First-principles data

According to DFT (r2SCAN), Fe2NiPt3 in No. 123 has an a-axis length of 2.719 Å, a c-axis lattice parameter of 11.07 Å, a mass density of 15.33 g cm⁻³, a ⟨dNN⟩ of 2.657 Å and an average distance from Ni to its 12 nearest neighbors of 2.666 Å.
According to DFT (r2SCAN), Ni3Rh in No. 139 has an electronic density of states near the Fermi level (within about 0.4 eV) of 1.070 states/eV per atom, a spin polarisation of the electronic states near the Fermi level of -60.77 % and a largest atomic spin magnetic moment of 0.852 Bohr magnetons.
At the HSE12s level, AuCdCu2Sc4 in No. 166 shows a theoretical band gap of 0.00 eV.
At the DFT (r2SCAN) level, TiRhCu in Cmcm shows an enthalpy of formation of -0.53 eV atom⁻¹.
According to PET-OMat-S (machine-learned potential), Co2NiPdSi4 in No. 1 (superlattice with 1/1 periodicity) has a bulk modulus B0 of 191 GPa.
According to MGGAC, a nanosheet of SSb2Se2 (2L, parallel orientation, Se eclipsing Se) has an E_vac − E_CBM of 4.68 eV.
At the hybrid DFT (HSE06) level, CoPdSi2 in Pmn21 (2 + 2 superlattice) shows an electronic density of states near the Fermi level (within about 0.4 eV) of 0.177 states/eV per atom.
At the DFT (r2SCAN) level, Cu2C2N2SeS in Pc (2 + 2 superlattice) (remark: doubtful) shows a CBM effective mass of 1.40 m_e.
According to DFT-LDA, ordered Ti3Te0.5S0.5 in No. 38 (superlattice with 1/1 periodicity) (remark: doubtful: it includes the strain energy of another functional's geometry) has an enthalpy of formation of -0.64 eV atom⁻¹.
At the HISS level, Mo2Nb3TaTi in No. 160 (superlattice with 1/1 periodicity) shows an atomic volume of 16.9 Å^3/atom.
According to WC, PtTi2 in No. 139 has a theoretical band gap of 0.00 eV.
At the LAK level, Ca2LaGeN in P4/mmm shows an electronic density of states near the Fermi level (within about 0.4 eV) of 0.055 states/eV per atom.
According to DFT (r2SCAN), CrW3 in No. 71 has an enthalpy of formation of 0.14 eV atom⁻¹.
According to SevenNet-l3i5 (machine-learned potential), Ca2Mn2SbAsH2 in P21/m (2 + 2 superlattice) (remark: not the ground state) has an atomic volume of 18.1 Å^3/atom.
According to BLYP, W2B3 in Cmcm (remark: doubtful: it includes the strain energy of another functional's geometry) has an enthalpy of formation of -0.02 eV atom⁻¹.
At the DFT (r2SCAN) level, Fe3Ir in P63/mmc shows an electronic density of states near the Fermi level (within about 0.4 eV) of 1.274 states/eV per atom.
According to DFT (r2SCAN), S2Sb3 in No. 166 has a mass density of 5.424 g cm⁻³, a ⟨dNN⟩ of 2.794 Å, an a-axis length of 4.027 Å, a c-axis lattice parameter of 28.08 Å and an average distance from S to its 6 nearest neighbors of 3.041 Å.
According to DFT-LDA, LuN4Ta2Y in No. 164 (superlattice with 1/1 periodicity) (remark: doubtful: it includes the strain energy of another functional's geometry) has an enthalpy of formation of -1.88 eV atom⁻¹.
At the hybrid DFT (HSE06) level, M-type lutetium tantalate shows a theoretical band gap of 5.74 eV.
At the PET-OMAD-S (machine-learned potential) level, BiCaCu in No. 216 shows an isotropic shear modulus μ (Hill approximation) of 34.67 GPa, a VRH-averaged elastic modulus E of 85.24 GPa, an elastic modulus C11 of 104.1 GPa, an elastic modulus C12 of 26.71 GPa, an elastic modulus C44 of 32.21 GPa and a Hill-averaged Poisson ratio of 0.229.
According to DFT (r2SCAN), CaBiSbO4 in C2/m (2 + 2 superlattice) has a photon energy at which the absorption coefficient reaches 10 μm⁻¹ of 3.647 eV, a reflectance (589 nm) of 16.25 %, a RI at 589 nm of 2.351, an optical constant k at λ = 589 nm of 0.000, a RI at 193 nm of 2.139 and an optical constant k at λ = 193 nm of 1.350.
According to hybrid DFT (HSE06), BrPbSr in No. 166 (remark: doubtful: it includes the strain energy of another functional's geometry) has an enthalpy of formation of -1.34 eV atom⁻¹.
At the MS-B86bl level, Co4CuFe3 in No. 123 shows a net magnetization of 1.88 μ_B/atom.
According to vdW-DF-cx, InBiV2O8 in I-4 (1 + 1 superlattice) (remark: doubtful: it includes the strain energy of another functional's geometry) has an enthalpy of formation of -2.17 eV atom⁻¹.